First-principles data

With the study of a defect (r2SCAN, against HSE06's band edges), we obtain for Feᵢ in iridium silicide Ir₃Si₅ (space group P2₁/c) a defect formation energy (DFE) with E_F at the center of the band gap, under defect-favoring growth conditions of 1.21 eV and an interstitial formation energy at mid-gap (elemental reference) of 1.04 eV.

Calculations on Hᵢ in NdSI (space group R3̄m) with the study of a defect (r2SCAN+rVV10, against HSE06's band edges) yield a defect formation energy (DFE) with E_F at the center of the band gap, under defect-favoring growth conditions of 1.75 eV.